Computed values

* TaTiW8 (space group P-1): EAM (force field) lowest zone-center optical phonon frequency (negative if imaginary) 108.0 cm^-1
* YCu4Ag (space group F-43m), on the lattice of YPd4Ag: GGA-PBEsol lowest zone-center optical phonon frequency (negative if imaginary) 68.10 cm^-1, λ<sub>e</sub>-ph 0.490, electronic MFP λ<sub>e</sub> (T = 300 K) 4.660 nm
* Ru<sub>3</sub>TiC (space group #221), lattice fixed to that of ZrRu<sub>3</sub>C: r²SCAN lowest zone-center optical phonon frequency (negative if imaginary) 48.34 cm^-1, λ<sub>e</sub>-ph 0.306, electronic MFP λ<sub>e</sub> (T = 300 K) 7.956 nm
* SnZrS<sub>2</sub>Se<sub>2</sub> (space group #6), pressurized to 6 GPa: r2SCAN+D3(BJ) lowest zone-center optical phonon frequency (negative if imaginary) 60.48 cm^-1
* AgMg<sub>2</sub>Sb (space group #225): LDA lowest zone-center optical phonon frequency (negative if imaginary) 74.23 cm^-1
* Ga3Al2AsSb4 (space group Imm2), -1.5% uniaxial strain along [010]: r²SCAN lowest zone-center optical phonon frequency (negative if imaginary) 48.23 cm^-1
* GaTa (space group #63): GGA-PBEsol lowest zone-center optical phonon frequency (negative if imaginary) 78.95 cm^-1
* ordered In<sub>0.5</sub>Al<sub>0.5</sub>BSb<sub>2</sub> (space group #25): GGA-PBEsol lowest zone-center optical phonon frequency (negative if imaginary) 34.40 cm^-1